Calculated properties

When FeAl (space group #62) is calculated with AM05 (remark: doubtful: it includes the strain energy of another functional's geometry), the formation energy from the elements is -0.27 eV/atom. When FeAl (Pm-3m) is measured, the formation enthalpy is -51.04 kJ/mol, or -0.26452 eV/atom (298 K).
When TiW3S4Se4 (space group P3m1) is calculated with GFN1-xTB (tight binding), the modulus of rigidity (Hill average) is 27.74 GPa, the VRH-averaged elastic modulus E is 71.42 GPa, the c11 is 169.3 GPa, the c12 is 32.46 GPa, the c13 is 14.42 GPa and the c33 is 80.20 GPa.